DFT results

*Ru(OH) → *RuO + *H on the Al/Ru-terminated RuAl(110) facet by rev-vdW-DF2 (remark: this method missed its lab check) -> activation energy from the adsorbed reactant 1.06 eV